Ge2Hf3 (space group P4/mbm), neutral Va_Hf, 2a position, fractional coordinates 0, 0, 0, hafnium-rich environment / r²SCAN / formation energy: 3.1 eV
Rh2Sn (space group Pnma), neutral Va_Rh, Wyckoff position 4c at (0.17, 0.25, 0.57), Rh-rich limit / r²SCAN / formation energy: 0.6 eV
Ge4Ir (space group P3121), neutral Va_Ge, Wyckoff 3b (0.07, 0, 5/6), Ge-rich chemical potentials / r²SCAN / formation energy: 0.3 eV
CH3CsN2O (space group P212121), neutral Va_N, 4a position, fractional coordinates 0.22, 0.69, 0.92, nitrogen-rich environment / r2SCAN+rVV10 / formation energy: 2.6 eV
GeRu4Ti3 (space group Pmmm), neutral Va_Ru, 1h site at (0.5, 0.5, 0.5), Ru-rich conditions / r²SCAN / formation energy: 2.0 eV
ZnBe2Se3 (space group Cc), neutral Zn vacancy, Zn-rich / r²SCAN / formation energy: 3.8 eV
Mg4Pt15Sb (space group P4/mmm), neutral Va_Mg, Wyckoff position 2g (0, 0, 0.4), Mg-rich limit / r²SCAN / formation energy: 3.3 eV
lanthanum nickel dicarbide (LaNiC2) (space group Amm2), neutral Va_Ni, Ni-rich / r²SCAN / formation energy: 1.5 eV
CuBS2 (space group I-42d), neutral S vacancy, S-rich / r²SCAN (remark: ends as Cu on S's site beside a vacancy of Cu) / formation energy: 3.1 eV
rocksalt columbium carbide (space group Fm-3m), neutral Va_Nb, Nb-rich / r²SCAN / formation energy: 4.2 eV
tetragonal dicopper sulfide, neutral Va_S, S-rich / r²SCAN / formation energy: 1.9 eV
tristrontium diarsenide (Sr3As2) (space group Pnma), neutral Va_As, Wyckoff position 4c at (0.15, 0.25, 0.3), As-rich limit / r2SCAN+rVV10 / formation energy: 3.8 eV
Al2Cu2SeTe3 (space group C2), neutral Va_Se, Se-rich / r2SCAN+rVV10 / formation energy: 3.5 eV
CuHf4P (space group P4/mcc), neutral Va_P, P-rich / r²SCAN / formation energy: 3.6 eV
AuBa4Mg (space group P-1), neutral Va_Au, Au-rich / r²SCAN / formation energy: 1.7 eV
Mg5MnRh6 (space group Cmmm), neutral Va_Mn, Mn-rich / r²SCAN (remark: ends as Rh on Mn's site beside a vacancy of Rh) / formation energy: 2.6 eV